{"formula": "amorphous SiO2 with 4.1 OH per nm²", "case": "reaction Ru(dmbd)(CO)3 → Ru(dmbd)(CO)2* + CO (Ru(dmbd)(CO)3 = tricarbonyl(2,3-dimethylbutadiene)ruthenium) at a full inhibitor layer of trimethoxy(propyl)silane (bound by Si(nPr)(OMe)3 + H* → SiC5H13O2* + CH4O; 2.8 per nm²), less one molecule per cell,, 1.45 nm² cell, gas at 10 Pa", "xc": "transition-state theory on HSE06-D3(BJ)//r²SCAN+rVV10", "remark": "not checked against measurements; from a constrained structure, not a true saddle; one patch of a glass that a learned potential made; the products lie above the transition state; the slab has a lower form; with estimated vibrations", "log10 of the rate constant of the reaction from the adsorbed state in s⁻¹ (250 °C)": -11.2}